{"formula": "tetragonal W8AlC3", "sg": "P422, No. 89", "xc": "rev-vdW-DF2", "density of states within about 0.4 eV of the Fermi level [states/eV per atom]": 0.518}
{"formula": "hexagonal Al2InP3", "sg": "P6322, No. 182", "xc": "DFT-r2SCAN", "volume [Å³ per atom]": 17.8}
{"formula": "MgHgSe2", "sg": "P-4m2", "case": "+3.6% biaxial strain in the (001) plane", "xc": "r2SCAN+SOC", "energy relative to the unstrained cell [meV/atom]": 8.904, "mean in-plane stress, positive in tension [GPa]": 1.406}
{"formula": "beta-Mg2P2O7", "sg": "C2/m", "xc": "DFT-PBEsol", "formation energy [eV per atom]": -2.65}